1. hexagonal gallium iodate in P63, #173, T/K = 300: r2SCAN meta-GGA third-order anharmonic force in classically sampled thermal configurations as a percent of the harmonic force 16, percentage contribution of four-phonon processes to the scattering of heat-carrying phonons 9, percentage contribution of tunneling to thermal conductivity 16
2. trigonal Mn2PdO6 in P-31m, #162, T/K = 600: r2SCAN+U+rVV10 third-order anharmonic force in classically sampled thermal configurations as a percent of the harmonic force 18, percentage contribution of four-phonon processes to the scattering of heat-carrying phonons 7, percentage contribution of tunneling to thermal conductivity 1